Computed values

- Gd4NS3Cl3 (P63mc, no. 186): r²SCAN V/N 22.0 Å3/atom
- Rb2Tb2ZrS6 (C2/m, no. 12): r2SCAN+rVV10 electron mass parallel to the b-axis 0.46 m0, electron effective mass m* along a direction tilted 8° from the reciprocal axis a* 0.86 m0, electron effective mass in a direction tilted 8 degrees from the c axis 1.7 m0
- CaScAu2 (P4/mmm, no. 123): r²SCAN color coordinate L* 72, a* 5, CIELAB b* 4, chroma C* 6
- ScPd4Au3 (I4/mmm, no. 139): r²SCAN V/N 16.3 Å3/atom
- NiV2Se4 (C2/m, no. 12): r²SCAN logarithmic volume derivative of the magnetic moment 0.56, incompressibility K 73.2 GPa
- Pb2SBr2 (Cmcm, no. 63): r2SCAN+rVV10 average Bader volume of Pb 25.8 Å3, average Bader volume of S 32.0 Å3, average Bader volume of Br 35.5 Å3
- ScAlGe2 (P4/mmm, no. 123): r²SCAN size of the Ge NMR quadrupolar coupling C_Q 48.5 MHz, max. NQR freq. (Ge) 7.77 MHz
- BiMnSbO6 (P-31c, no. 163): r2SCAN+U electric field gradient V_zz at Bi -11.4 ×10²¹ V/m², Bi-site field-gradient asymmetry parameter 0.00, size of the Bi NMR quadrupolar coupling C_Q 117 MHz, max. NQR freq. (Bi) 19.5 MHz, electric field gradient V_zz at Mn 0.35 ×10²¹ V/m², Mn-site field-gradient asymmetry parameter 0.09